First-principles data

## P63/mmc WSe2(0001) with a P4/nmm BaZrN2(001) overlayer
r²SCAN+rVV10 results
work of separation: 0.495 J/m²
shortest distance across: 3.50 Å
interface dipole: -1.74 eV

## Pna21 ZnGeN2(010) with a Cm ScAl3N4(010) [wurtzite (11-20)] overlayer
r²SCAN+rVV10 results
work of separation: 4.22 J/m²
shortest distance across: 1.86 Å
interface dipole: -1.65 eV

## Pm-3m RuAl(110) with a P6/mmm NbAu2(10-10) overlayer, coincidence cell 2
r²SCAN+rVV10 results
work of separation: 4.69 J/m²
shortest distance across: 2.44 Å
contact potential: -0.802 eV

## F-43m AlAs(110) with a P-4m2 CdZnTe2(100) [zincblende (110)] overlayer
r²SCAN+rVV10 results
work of separation: 0.522 J/m²
shortest distance across: 2.44 Å
interface dipole: 0.0771 eV

## P3221 SiO2(01-11) with a Fm-3m Xe(110) overlayer
r²SCAN+rVV10 results
work of separation: 0.0978 J/m²

## Pm-3m BaSnO3(110) with a Fm-3m SrCl2(110) overlayer, coincidence cell 4
r²SCAN+rVV10 results
work of separation: 0.763 J/m²
shortest distance across: 2.34 Å
interface dipole: -0.661 eV

## Pnnm NiSb2(010) on I4/mmm Rb2HgO2(110), fit 2
r²SCAN+rVV10 results
remark: this method failed a lab check: work of separation
work of separation: 0.467 J/m²

## P-3m1 HfSe2(0001) with a C2/m In2Si2O7(110) overlayer
r²SCAN+rVV10 results
work of separation: 0.363 J/m²
shortest distance across: 2.96 Å
interface dipole: 0.699 eV